Computed values

At the LAK + Landauer transport level, bcc Mo bicrystal containing interstitial N at an asymmetric Σ75 boundary, (3 -4 0)∥(2 -11 10), misoriented by 52.2° (site 3 of 147, sorted from most to least stable with an ML potential, 0.67 solute atoms nm⁻²) (remark: the same calculation in r2SCAN missed its lab check on pure metals' clean boundaries) shows an increase in resistance-area product over the clean boundary of 0.015 fΩ m², a resistance-area product of 1.01 fΩ m², a mean reflection coefficient for electrons arriving from the (3 -4 0) grain of 53.9 %, a mean reflection coefficient for electrons arriving from the (2 -11 10) grain of 53.2 % and a ballistic Landauer conductance per unit area of 0.5282 ×10¹⁵ S/m². According to r2SCAN + Landauer transport, hcp Ru asymmetric 64° GB (8 -9 1 12)/(3 2 -5 -18) with interstitial C (site 66 of 106, sorted from most to least stable with an ML potential, 0.8 solute atoms nm⁻²) (remark: this method missed its lab check on pure metals' clean boundaries) has an increase in resistance-area product over the clean boundary of -0.017 fΩ m², a resistance-area product of 0.675 fΩ m², a mean reflection coefficient for electrons arriving from the (8 -9 1 12) grain of 52.9 %, a mean reflection coefficient for electrons arriving from the (3 2 -5 -18) grain of 54.8 % and a ballistic Landauer conductance per unit area of 0.7971 ×10¹⁵ S/m². According to PBEsol + Landauer transport, O at the Σ7 (111) twist grain boundary in fcc Cu (interstitial solute, areal density 0.86 nm⁻²) (remark: the same calculation in r2SCAN missed its lab check on pure metals' clean boundaries; the solute changed the boundary's structure; may not be converged) has an increase in resistance-area product over the clean boundary of 0.074 fΩ m², a resistance-area product of 0.180 fΩ m², an average reflection probability R of 16.7 % and a ballistic Landauer conductance per unit area of 0.9281 ×10¹⁵ S/m².